Simulation summary

compound, system, method, remark, theoretical Eg (counting any defect levels) [eV]
antipolar orthorhombic Pbca Hf0.5Zr0.5O2 with a calcium cation fraction of 9.38% and a compensating oxygen-vacancy concentration of 4.69% of O sites, "zero pressure, one Zr15Hf14Ca3O61 SQS", HSE06 on r2SCAN+rVV10 geometries, not checked against measurements, 5.34
"polar orthorhombic (Pca21) ZrO2 with La on 6.25% of the cation sites, compensating vacancies on 1.56% of the O sites and uncompensated vacancies on 1.56% of the O sites", "stress-free, one quasi-random Zr30La2O62 cell", HSE06 on r2SCAN+rVV10 geometries, not checked against measurements, 1.06